Computed values

Hf5IrNi2 (space group Fmmm)
functional: PBEsol
DOS within ~0.4 eV of E$_F$: 1.001 states/eV per atom

Sr$_2$MnRh$_4$Sb$_3$ (space group P$\bar{4}$m2, No. 115)
functional: LDA
remark: not the ground state
DOS within ~0.4 eV of E$_F$: 0.704 states/eV per atom
DOS spin polarization near E$_F$: -3.34 %
maximum local spin moment: 3.751 μ_B

Mg$_2$ScCu (space group P4mm, No. 99), Zn$_{Mg}$ defect (4-fold site), dopant: Zn, 25%
functional: EV93
DOS within ~0.4 eV of E$_F$: 0.608 states/eV per atom

Zr$_3$Pt$_2$NiAl$_3$ (space group P$\bar{6}$2m, No. 189)
functional: TPSS
DOS within ~0.4 eV of E$_F$: 0.469 states/eV per atom

BaCa$_2$Au$_2$ (space group Cmc2$_1$, No. 36)
functional: PBEsol
DOS within ~0.4 eV of E$_F$: 0.731 states/eV per atom

PuCl3 (space group P63/m), Ca substituting for Pu, 1 in 6
functional: r2SCAN
remark: doubtful
DOS within ~0.4 eV of E$_F$: 0.520 states/eV per atom
DOS spin polarization near E$_F$: 100 %

BaAuZn2Si (space group I4mm), Cd substituting for Zn, 1 in 10
functional: r2SCAN
DOS within ~0.4 eV of E$_F$: 0.357 states/eV per atom

Mo3Co3Al2 (space group R32)
functional: HSE06
DOS within ~0.4 eV of E$_F$: 0.622 states/eV per atom

Sr$_2$Ga$_3$ (space group Cmcm, No. 63), H$_{i}^{0}$ defect, periodic cell with 50 atoms
functional: PBEsol
DOS within ~0.4 eV of E$_F$: 0.616 states/eV per atom

C15 TiCr$_2$, Be$_{Cr}$ defect, on 1 of 16 sublattice sites
functional: HSE06
DOS within ~0.4 eV of E$_F$: 0.540 states/eV per atom

VW3Cr4 (space group P4/mmm)
functional: PBEsol
DOS within ~0.4 eV of E$_F$: 0.569 states/eV per atom

Pt$_2$Au$_{13}$ (space group P$\bar{1}$, No. 2), O$_{i}^{0}$ defect, periodic cell with 30 atoms
functional: PBEsol
DOS within ~0.4 eV of E$_F$: 0.357 states/eV per atom